Relaxed structures from a DFT study of the ligand transfer F* + AlCl3 → Cl* + AlFCl2, which hands Cl to a top Al atom (originally bonded to 5 F) on α-AlF3(01-12) at its fivefold site

They can include metastable forms and reference structures, such as a clean host or a free molecule. Learned potentials proposed many of the starting structures, and made any amorphous part.

A slab (Al49Cl3F144), relaxed in r2SCAN+rVV10 with the first 56 atoms held:
196
Lattice="13.872 0 0 0.5614 13.8607 0 0 0 27.5" pbc="T T F"
F 6.68 0.451 6
F 13.616 0.451 6.001
F 3.353 3.916 6
F 10.285 3.914 6.001
F 6.958 7.379 6.001
F 13.898 7.383 6
F 3.633 10.847 6
F 10.57 10.849 6
F 1.965 0.369 7.363
F 8.901 0.369 7.363
F 3.991 1.794 7.396
F 10.927 1.794 7.397
F 5.574 3.834 7.363
F 12.509 3.834 7.362
F 0.663 5.26 7.395
F 7.6 5.259 7.396
F 2.246 7.3 7.363
F 9.181 7.299 7.362
F 4.272 8.725 7.396
F 11.207 8.725 7.395
F 5.854 10.765 7.363
F 12.791 10.765 7.363
F 0.944 12.19 7.396
F 7.88 12.19 7.396
Al 0.153 0.141 7.579
Al 7.089 0.141 7.579
Al 3.762 3.606 7.579
Al 10.697 3.606 7.58
Al 0.434 7.072 7.579
Al 7.37 7.071 7.579
Al 4.042 10.536 7.579
Al 10.978 10.537 7.579
Al 3.605 0.18 7.966
Al 10.541 0.18 7.967
Al 0.277 3.646 7.966
Al 7.214 3.645 7.967
Al 3.886 7.111 7.966
Al 10.822 7.111 7.965
Al 0.559 10.576 7.966
Al 7.494 10.576 7.966
F 6.93 1.913 8.076
F 13.866 1.913 8.076
F 2.002 3.298 8.083
F 8.938 3.297 8.086
F 3.603 5.378 8.076
F 10.539 5.378 8.075
F 5.611 6.763 8.085
F 12.546 6.763 8.082
F 7.211 8.843 8.075
F 14.147 8.843 8.077
F 2.283 10.227 8.084
F 9.219 10.228 8.083
F 3.883 12.308 8.076
F 10.819 12.308 8.077
F 5.891 13.693 8.084
F 12.827 13.693 8.084
F 4.148 3.34 9.42
F 0.816 6.802 9.422
F 7.746 6.808 9.425
F 4.417 10.272 9.426
F 11.358 10.264 9.416
F 1.096 13.73 9.422
F 8.022 13.738 9.424
F 11.062 3.358 9.46
F 3.289 0.604 9.616
F 10.229 0.603 9.614
F 6.92 4.066 9.622
F 13.828 4.085 9.603
F 3.57 7.535 9.615
F 10.51 7.516 9.617
F 7.177 10.996 9.615
F 14.12 10.998 9.617
F 2.137 4.07 10.843
F 5.45 0.599 10.88
F 12.398 0.594 10.867
F 0.681 2.013 10.863
F 7.602 2.016 10.893
F 9.075 4.065 10.947
F 4.276 5.485 10.887
F 11.215 5.471 10.937
F 5.734 7.533 10.874
F 12.677 7.52 10.87
F 0.947 8.944 10.889
F 7.881 8.948 10.889
F 2.408 10.993 10.885
F 9.342 10.993 10.869
F 4.552 12.415 10.888
F 11.495 12.404 10.864
Al 0.27 0.275 11.137
Al 7.207 0.278 11.144
Al 3.885 3.745 11.134
Al 0.553 7.205 11.136
Al 7.487 7.208 11.144
Al 4.161 10.675 11.144
Al 11.094 10.669 11.129
Al 10.826 3.732 11.22
Al 10.682 0.27 11.347
Al 0.425 3.744 11.308
Al 4.025 7.215 11.35
Al 3.739 0.284 11.353
Al 7.356 3.746 11.366
Al 10.958 7.206 11.354
Al 0.693 10.675 11.353
Al 7.631 10.678 11.353
F 10.436 2.021 11.626
F 3.487 2.05 11.611
F 5.594 3.425 11.611
F 12.568 3.399 11.612
F 7.093 5.512 11.615
F 14.053 5.5 11.618
F 2.27 6.887 11.612
F 9.202 6.891 11.616
F 3.772 8.976 11.618
F 10.708 8.973 11.595
F 12.813 10.349 11.608
F 5.876 10.353 11.615
F 7.377 12.438 11.611
F 14.318 12.439 11.618
F 2.546 13.82 11.615
F 9.486 13.803 11.599
F 6.876 0.73 12.877
F 13.836 0.753 12.879
F 3.557 4.208 12.879
F 7.163 7.674 12.878
F 14.113 7.652 12.88
F 3.856 11.141 12.882
F 10.784 11.127 12.861
F 0.895 3.475 13.019
F 10.586 4.133 12.974
F 11.669 13.831 13.049
F 4.102 0.019 13.08
F 7.712 3.474 13.084
F 4.413 6.944 13.071
F 11.367 6.974 13.061
F 1.079 10.397 13.073
F 8.019 10.417 13.075
F 9.054 0.645 14.255
F 12.743 4.142 14.309
F 11.22 2.094 14.383
F 4.22 2.153 14.412
F 5.718 4.089 14.433
F 7.857 5.621 14.425
F 2.39 7.571 14.39
F 9.321 7.593 14.391
F 4.539 9.083 14.426
F 11.491 9.076 14.386
F 6.005 11.038 14.428
F 12.94 11.024 14.425
F 1.187 12.543 14.387
F 8.162 12.546 14.447
Al 0.344 0.411 14.534
Al 7.322 0.423 14.526
F 2.088 0.631 14.472
Al 3.984 3.888 14.526
F 0.953 5.614 14.512
Al 0.651 7.375 14.531
Al 7.583 7.353 14.526
Al 4.265 10.822 14.533
Al 11.195 10.803 14.509
Al 10.98 3.846 14.718
Al 0.573 3.853 14.769
Al 3.879 0.4 14.929
Al 10.776 0.399 14.881
Al 7.504 3.863 14.927
Al 4.157 7.337 14.908
Al 11.083 7.343 14.892
Al 0.831 10.806 14.914
Al 7.773 10.796 14.927
F 5.678 0.106 15.085
F 12.597 0.112 15.138
F 0.227 2.101 15.083
F 7.198 2.055 15.144
F 2.329 3.586 15.128
F 9.271 3.562 15.086
F 3.842 5.531 15.123
F 10.787 5.582 15.062
F 5.949 7.036 15.105
F 12.908 7.032 15.11
F 0.534 9.007 15.146
F 7.452 8.998 15.132
F 2.632 10.504 15.093
F 9.574 10.479 15.096
F 4.135 12.465 15.144
F 11.064 12.455 15.07
F 11.533 3.598 16.434
F 3.603 0.842 16.506
F 0.193 4.207 16.48
F 7.178 4.286 16.501
F 3.818 7.731 16.486
F 10.8 7.784 16.469
F 0.555 11.242 16.492
F 7.478 11.2 16.509
Cl 10.164 0.797 16.897
Al 12.789 3.752 17.655
Cl 13.368 1.894 18.376
Cl 12.404 5.418 18.813
